Calculated properties

With DD-r2SCAN + one-dimensional multiphonon theory with HSE06 coupling, we obtain for the O-C pair (O$_\text{i}$–C$_\text{i}$) in 4H-SiC (M$_{tot}$ = 0 μ_B at q = +2, M$_{tot}$ = 1 μ_B at q = +1) (remark: such values missed their lab check badly, and real capture can be far faster) a direct multiphonon capture cross-section at 300 K (hole capture at charge +1) of 1.8e-20 cm². With DD-r2SCAN + one-dimensional multiphonon theory with HSE06 coupling, we obtain for a Ge vacancy in rutile GeO$_2$ in P4$_2$/mnm, No. 136 (M$_{tot}$ = 2 μ_B at q = 0, M$_{tot}$ = 1 μ_B at q = -1) (remark: the same atoms are lower as another defect; such values missed their lab check badly, and real capture can be far faster) a direct multiphonon capture cross-section at 300 K (electron capture at charge 0) of 7.4e-21 cm². With r2SCAN + one-dimensional multiphonon theory with HSE06 coupling, we obtain for the vacancy-Sn pair (V$_\text{In}$–Sn$_\text{Ga}$) in InGaZnO$_4$ in P2/m, No. 10 (cation-ordered structure, In site coordinated by 6 O, average distance 2.19 Å, total magnetic moment 2 μB for q = +2 and 1 μB for q = +1) (remark: the same atoms are lower as another defect; one charge would lose its carrier to a band; from an extrapolated curve; such values missed their lab check badly, and real capture can be far faster) a direct multiphonon capture cross-section at 300 K (hole capture at charge +1) of 1.2e-22 cm². Calculations on the vacancy-S pair (V$_\text{O}$–S$_\text{O}$) in beta-Ga$_2$O$_3$ (first O site 3-coordinate by Ga, mean 1.91 Å, second O site 4-coordinate by Ga, mean 2.01 Å, spin-only moments 1 μB (charge +3) and 0 μB (charge +2)) with HISS + one-dimensional multiphonon theory with HSE06 coupling (remark: one charge is never the lowest (negative U); the same atoms are lower as another defect; the pair isn't bound at some charges; the host also self-traps holes; the repulsion is overstated; such values missed their lab check badly, and real capture can be far faster) yield a direct multiphonon capture cross-section at 300 K (hole capture at charge +2) of 2.3e-24 cm². With DD-r2SCAN + one-dimensional multiphonon theory with HSE06 coupling, we obtain for Hg on In's site in bixbyite In2O3 in Ia-3 (on the In site with 6 O neighbours at a mean 2.19 Å, net spin 1 μB at charge 0 and 0 μB at charge -1) (remark: other routes probably dominate; such values missed their lab check badly, and real capture can be far faster) a direct multiphonon capture cross-section at 300 K (electron capture at charge 0) of 6.1e-21 cm². With HISS + one-dimensional multiphonon theory with HSE06 coupling, we obtain for the H-Si pair (H$_\text{i}$–Si$_\text{Al}$) in alpha-Al$_2$O$_3$ (net spin moment: 1 μB for charge +1, 0 μB for charge 0, metastable defect configuration for charge +1) (remark: one charge is never the lowest (negative U); other routes probably dominate; such values missed their lab check badly, and real capture can be far faster) a direct multiphonon capture cross-section at 300 K (electron capture at charge +1) of 1.4e-15 cm². Calculations on the C-Au pair (C$_\text{i}$–Au$_\text{Si}$) in diamond cubic Si in Fd$\bar{3}$m, No. 227 (M$_{tot}$ = 0 μ_B at q = -1, M$_{tot}$ = 1 μ_B at q = -2) with DD-r2SCAN + one-dimensional multiphonon theory with HSE06 coupling (remark: the same atoms are lower as another defect; the spin is unsure; may be a broken-symmetry spin state; such values missed their lab check badly, and real capture can be far faster) yield a direct multiphonon capture cross-section at 300 K (electron capture at charge -1) of 4.1e-17 cm². With r2SCAN + one-dimensional multiphonon theory with HSE06 coupling, we obtain for a F vacancy in fluorite CaF$_2$ (M$_{tot}$ = 1 μ_B at q = 0, M$_{tot}$ = 0 μ_B at q = -1) (remark: such values missed their lab check badly, and real capture can be far faster) a direct multiphonon capture cross-section at 300 K (electron capture at charge 0) of 8.2e-15 cm².